Simulation summary

At the r²SCAN level, hexagonal Hf₄InC₃ in P6₃/mmc shows an ε2 at 3 eV excluding the intraband (Drude) term of 12 and an ε2 at 5 eV excluding the intraband (Drude) term of 9.7.
According to r²SCAN, tetragonal BaCu₂P₂ in I4/mmm has an ε2 at 3 eV excluding the intraband (Drude) term of 12 and an ε2 at 5 eV excluding the intraband (Drude) term of 8.9.
At the r²SCAN level, MgZnAl in Imma shows an ε2 at 3 eV excluding the intraband (Drude) term of 8.8 and an ε2 at 5 eV excluding the intraband (Drude) term of 1.8.
According to r²SCAN, orthorhombic LaPd in Cmcm has an ε2 at 3 eV excluding the intraband (Drude) term of 12 and an ε2 at 5 eV excluding the intraband (Drude) term of 8.1.